Simulation summary

With r2SCAN+rVV10, we obtain for the point defect Ni_Pd in AlPdPt6 in P4/mmm (1 out of 4) a DOS near EF (about ±0.4 eV) of 0.949 states/eV per atom.
Calculations on the ZrAl2PbO6(10-10) surface in P-3m1 (9.0 Å thick film) with r2SCAN+rVV10 yield an E_surf of 0.36 J/m².